DFT results

the reaction Ru(dmpd)2* + O* → Ru(CH3C(CH)CHC(CH2)CH3)(dmpd)* + OH* on Ru(0001) precovered with 5.0 O per nm² (1.59 nm² cell, dmpd: 2,4-dimethylpentadienyl) was studied in harmonic transition-state theory on rev-vdW-DF2 (remark: this method missed its lab check on clean surfaces' barriers; may be too fast, as any rise to the separated fragments isn't counted), where its log10 k_fwd (s⁻¹ per site, unit coverages) at 200 °C equals 1.8, its log10 k_fwd (s⁻¹ per site, unit coverages) at 300 °C equals 3.8 and its log10 k_fwd (s⁻¹ per site, unit coverages) at 400 °C equals 5.2.
MoCl4(ads) → MoCl3(ads) + Cl(ads) on Mo(110) at a CO precoverage of 10.7 nm⁻² (1.12 nm² of surface per periodic cell) was studied in harmonic transition-state theory on rev-vdW-DF2 (remark: this method missed its lab check on clean surfaces' barriers; it may split as it lands; a ligand has nearly left the adsorbed molecule; the saddle has no imaginary mode on a rigid slab; may be too fast, as any rise to the separated fragments isn't counted), where its base-10 logarithm of the forward reaction rate constant in s⁻¹ at 200 °C equals 8.7, its base-10 logarithm of the forward reaction rate constant in s⁻¹ at 300 °C equals 9.1 and its base-10 logarithm of the forward reaction rate constant in s⁻¹ at 400 °C equals 9.5.
Within harmonic transition-state theory on optB88-vdW//rev-vdW-DF2, the reaction Rh(CH2CHCHCH2)(Cp)* → Rh(CH2CHCHCH2)* + (Cp)* on Rh(111) precovered with 1.9 (Cp) per nm² (1.57 nm² of surface per periodic cell) (remark: the same calculation in rev-vdW-DF2 missed its lab check on clean surfaces' barriers; an adsorbate's ring lies on the surface, and has nearly left its metal; an adsorbed state may be short-lived; no saddle, as the path falls straight to the products; may be too fast, as any rise to the separated fragments isn't counted) is found to have a base-10 logarithm of the forward reaction rate constant in s⁻¹ at 200 °C of 12.7, a base-10 logarithm of the forward reaction rate constant in s⁻¹ at 300 °C of 12.7 and a base-10 logarithm of the forward reaction rate constant in s⁻¹ at 400 °C of 12.7.
the splitting of adsorbed MoF3 into adsorbed MoF2 and one fluorine adatom on the silicon-terminated (10-11) plane of hexagonal MoSi2 was studied in harmonic transition-state theory on r2SCAN+rVV10//rev-vdW-DF2 (remark: the same calculation in rev-vdW-DF2 missed its lab check on barriers; the surface itself rearranges; a bond is so stretched that an adsorbate may be little more than its pieces; the saddle has no imaginary mode on a rigid slab; the path may not begin at the reactant's pose), where its base-10 logarithm of the forward reaction rate constant in s⁻¹ at 200 °C equals 9.8, its base-10 logarithm of the forward reaction rate constant in s⁻¹ at 300 °C equals 10.2 and its base-10 logarithm of the forward reaction rate constant in s⁻¹ at 400 °C equals 10.5.
Cp ligand loss, Al(CH3CH(CH2)CH3)2(C5H5)(ads) → Al(CH3CH(CH2)CH3)2(ads) + C5H5(ads), on the Al-terminated RuAl(100) surface was studied in harmonic transition-state theory on rev-vdW-DF2 (remark: this method missed its lab check on barriers; an adsorbate's ring lies on the surface, and has nearly left its metal; no saddle, and the path may rise further), where its base-10 logarithm of the forward reaction rate constant in s⁻¹ at 200 °C equals 11.3, its base-10 logarithm of the forward reaction rate constant in s⁻¹ at 300 °C equals 11.5 and its base-10 logarithm of the forward reaction rate constant in s⁻¹ at 400 °C equals 11.6.
Within harmonic transition-state theory on r2SCAN+rVV10//rev-vdW-DF2, loss of the CF3C(O)CC(CF3)O ligand from Ir(CF3C(O)CC(CF3)O)* to the Ir(100) surface, leaving Ir* (remark: the same calculation in rev-vdW-DF2 missed its lab check on barriers) is found to have a base-10 logarithm of the forward reaction rate constant in s⁻¹ at 200 °C of 2.0, a base-10 logarithm of the forward reaction rate constant in s⁻¹ at 300 °C of 4.0, a base-10 logarithm of the forward reaction rate constant in s⁻¹ at 400 °C of 5.4 and a common logarithm of the rate constant of the back reaction in s⁻¹ per site, at 300 °C and unit coverages of 3.3.
Within harmonic transition-state theory on rev-vdW-DF2, the reaction Al(N(CH3)2)(iPr-amd)* → Al(iPr-amd)* + N(CH3)2* on Al/Cu-terminated θ-CuAl2(101) (iPr-amd: N,N'-diisopropylacetamidinate) (remark: this method missed its lab check on barriers) is found to have a base-10 logarithm of the forward reaction rate constant in s⁻¹ at 200 °C of 5.7, a base-10 logarithm of the forward reaction rate constant in s⁻¹ at 300 °C of 7.2, a base-10 logarithm of the forward reaction rate constant in s⁻¹ at 400 °C of 8.2 and a common logarithm of the rate constant of the back reaction in s⁻¹ per site, at 300 °C and unit coverages of 10.1.
Within harmonic transition-state theory on rev-vdW-DF2, SiI2(ads) → SiI(ads) + I(ads) on HfSi(210) (Si termination, b < c < a setting) (remark: this method missed its lab check on barriers) is found to have a base-10 logarithm of the forward reaction rate constant in s⁻¹ at 200 °C of 11.1, a base-10 logarithm of the forward reaction rate constant in s⁻¹ at 300 °C of 11.4, a base-10 logarithm of the forward reaction rate constant in s⁻¹ at 400 °C of 11.6, a common logarithm of the rate constant of the back reaction in s⁻¹ per site, at 300 °C and unit coverages of 10.9 and a common logarithm of the reaction probability per molecule striking the surface from the gas at 300 °C of 0.0.
the reaction N(CH3)3* → CH3N(CH2)CH3* + H* on Al-terminated NiAl(100) was studied in harmonic transition-state theory on optB88-vdW//rev-vdW-DF2 (remark: the same calculation in rev-vdW-DF2 missed its lab check on barriers), where its base-10 logarithm of the forward reaction rate constant in s⁻¹ at 200 °C equals 2.0, its base-10 logarithm of the forward reaction rate constant in s⁻¹ at 300 °C equals 3.8, its base-10 logarithm of the forward reaction rate constant in s⁻¹ at 400 °C equals 5.1, its common logarithm of the rate constant of the back reaction in s⁻¹ per site, at 300 °C and unit coverages equals -4.0 and its common logarithm of the reaction probability per molecule striking the surface from the gas at 300 °C equals -2.9.